Calculated properties

formula & system & theory & remark & energy relative to AbC AccA stacking [meV per unit cell] & interlayer spacing between the facing atomic planes [Å] & electrostatic potential step (vacuum above minus below) [mV] \\
\hline
bilayer of GaSe-type GaInS2 (S-In-Ga-S from the bottom) on PtSe2 in AbC CbbC stacking & registry given bottom first, anions in caps, strained to a shared lattice constant a & DFT (LDA) & not checked against measurements & 80.09 & 3.638 & 359.5 \\